DFT results

compound & symmetry & case & theory & result \\
\hline
Al2SiO5 & I4_1/amd & temperature: 600 & Boltzmann equation in PET-MAD, on a structure that the potential relaxed and DFT didn't & fractional contribution of the wave-like channel to κph at T = 600 K from the BTE using a machine-learning potential (MLP) 16.98 %; MLIP-BTE ratio of four-phonon to total scattering for heat-conducting modes at T = 600 K 11.4 %; κ-weighted median phonon MFP (MLIP, BTE, 600 K) 10.1 nm; lattice thermal conductivity κa at 600 K (Boltzmann transport, ML potential) 10.32 W m⁻¹ K⁻¹; MLIP-based phonon thermal conductivity in the b direction at 600 K from Boltzmann transport theory 10.32 W m⁻¹ K⁻¹; κL along c at 600 K (MLIP-BTE) 4.56 W m⁻¹ K⁻¹ \\
WRe & P4/nmm & - & DFT (PBEsol) & ΔHf 0.13 eV per atom \\